## Ag1 I5 Na4 (R-3m)
r2SCAN meta-GGA results
computed direct band gap: 3.271 eV

## C6H7ClO3 (P1)
HSE06+D3 results
computed direct band gap: 6.735 eV

## monoclinic AgCNS, [100]–[010] shear strain: +6.75%
CAM-B3LYP results
computed direct band gap: 6.824 eV

## Al1 Cu1 F4 (P-43m), pressure: 6 GPa
mBJ results
computed direct band gap: 1.809 eV

## Zn2CdO3 (Cmc21)
evGW0@r2SCAN results
computed direct band gap: 1.479 eV

## ZrS3 (P21/m)
r2SCAN meta-GGA results
computed direct band gap: 1.518 eV
expt.: smallest direct gap = 2.57 eV (ZrSe3 type, single crystal, E perpendicular to b, optical absorption)

## Cd3 Mg1 Se6 Zn2 (Cm), (001)-plane biaxial strain: -0.5%
sX-LDA results
computed direct band gap: 1.697 eV

## Ge1 Mg3 O4 (R-3m)
MS-PBEl results
computed direct band gap: 2.576 eV

## C26H26S2 (P-1), at 2 GPa
rVV10 results
remark: doubtful: the cell isn't fully relaxed
computed direct band gap: 2.185 eV

## Cd4 Se2 Te3 Zn1 (Cm)
HSE06 hybrid DFT results
computed direct band gap: 1.244 eV

## 15R-silicon carbide (R3m), uniaxial strain ∥ [1-100]: +1.6%
DFT-LDA results
computed direct band gap: 3.154 eV
expt.: unstrained SiC (cubic, F-43m): smallest direct gap = 6.0 eV (300 K)

## scheelite zirconium germanate, (001)-plane biaxial strain: -1%
HSEsol results
computed direct band gap: 5.996 eV